Computed values

When SrSc2MgAu4 in R-3m is calculated with r2SCAN, the unscreened Drude plasma energy is 3.31 eV, the minimum principal-axis bare plasma energy ħω_p,min is 3.23 eV, the lowest bulk plasmon energy is 11.48 eV, the plasmonic quality factor −ε_1/ε_2 at 633 nm is 0.86, the α_s (opaque sample) is 35 % and the T_vis of a 10 nm film is 41 %. We ran r²SCAN+rVV10 on Y3ZrSb4 in Cmmm and found that its unscreened Drude plasma energy is 3.49 eV, its minimum principal-axis bare plasma energy ħω_p,min is 3.37 eV, its lowest bulk plasmon energy is 15.45 eV, its α_s (opaque sample) is 59 %, its T_vis of a 10 nm film is 31 % and its bandwidth of hyperbolic dispersion is 0.00 eV.